Computed values

Formula	Symmetry	Case	Theory	Remark	Result
Ca₂ClFAt₂	P4̄m2	-	rVV10	doubtful: the cell and its end members may not have kept one structure	energy of mixing from CaFAt and CaClAt in the P4/nmm structure 93.07 meV/atom
Sc2InAlN4	P3m1	at 12 GPa	DFT-r2SCAN	-	lowest optical phonon at the zone centre (negative if imaginary) 136.5 cm⁻¹; mean lattice thermal conductivity at 300 K 27.93 W/(m K); lattice thermal conductivity across the c axis at 300 K 24.99 W/(m K); lattice thermal conductivity along the c axis at 300 K 33.80 W/(m K); mean lattice thermal conductivity at 300 K with a single isotope of each element 27.96 W/(m K)
Ti3Al	Fmmm	-	DFT (LDA)	-	density of states within about 0.4 eV of the Fermi level 1.129 states/eV per atom
CrB-type NbB	Cmcm	+1.6% biaxial strain in the (001) plane	DFT-HSE06	-	density of states within about 0.2 eV of the Fermi level 0.214 states/eV per atom; mean Fermi velocity 6.414 10⁵ m/s; energy relative to the unstrained cell 10.78 meV/atom; mean in-plane stress, positive in tension 9.201 GPa